{"formula": "Sr2Mg3O5", "sg": "Immm", "xc": "DFT (PBEsol)", "remark": "without LO-TO splitting", "ω_max(Γ) [cm^-1]": 595}
{"formula": "Ir2Zn3", "sg": "No. 166", "xc": "HISS", "electronic density of states near the Fermi level (within about 0.2 eV) [states/eV per atom]": 0.578}
{"formula": "MgSnO3 (magnesium metastannate)", "sg": "No. 11", "xc": "SevenNet-0+D3(BJ) (machine-learned potential)", "V/N [Å³/atom]": 13.9}
{"formula": "NaInBr4", "sg": "No. 82", "xc": "HISS+SOC", "calculated lowest direct bandgap [eV]": 4.767}
{"formula": "ScSbSe3", "sg": "P21/m", "xc": "DD-RSH-CAM", "calculated lowest direct bandgap [eV]": 1.571}
{"formula": "La2Rh", "sg": "Fm-3m", "xc": "optPBE-vdW", "electronic density of states near the Fermi level (within about 0.2 eV) [states/eV per atom]": 1.180, "average v_F [10⁵ m/s]": 3.770, "C11 [GPa]": 104.0, "C12 [GPa]": 32.16, "C44 [GPa]": -4.65}
{"formula": "In2GaAl3As6", "sg": "No. 21", "xc": "PET-MAD-S 1.6 (machine-learned potential)", "V/N [Å³/atom]": 24.6}
{"formula": "HfMoSi", "sg": "No. 69", "xc": "DFT (PBEsol)", "electrical resistivity at 300 K [micro-ohm cm]": 49.0}
{"formula": "CsTaOBr3Cl", "sg": "P1", "xc": "DFT (PBEsol)", "V/N [Å³/atom]": 28.7}
{"formula": "C4F12P2", "sg": "No. 2", "xc": "PET-MAD-S 1.6+D3(BJ) (machine-learned potential)", "isotropic shear modulus μ (Hill approximation) [GPa]": 5.60, "aggregate Young's modulus Y (VRH) [GPa]": 14.25, "Poisson's ratio from the Hill-averaged bulk and shear moduli": 0.272}
{"formula": "half-Heusler LaPdBi", "xc": "HSE06 hybrid DFT", "calculated lowest direct bandgap [eV]": 0.873}
{"formula": "LaPdGe2Si", "sg": "No. 107", "xc": "AM05", "V/N [Å³/atom]": 19.2}